Formula & Space group & Functional & Remark & Calculated absorption threshold measured from the band-gap energy [eV] & Threshold energy for direct absorption of 10 per micrometer [eV] & Direct contribution to the absorption coefficient at 589 nm [per μm] & Theoretical maximum power conversion efficiency of a 0.5 μm thick solar cell from direct absorption [%] \\
\hline
LiSm2FeO6 & R-3 & r2SCAN+U shifted to the HSE06 gap & 4f levels left out & 0.15 & 2.99 & 0.00 & 7.1 \\
CuMgRhF6 & P42nm & r2SCAN shifted to the HSE06 gap & - & 0.03 & 1.43 & 32 & 30.5 \\
GaAl2P3 & Cc & r2SCAN shifted to the HSE06 gap & - & 1.08 & 3.85 & 0.00 & 1.5 \\
Ag2AlSbS4 & P1 & r2SCAN shifted to the HSE06 gap & - & 0.34 & 2.77 & 0.00 & 14.6 \\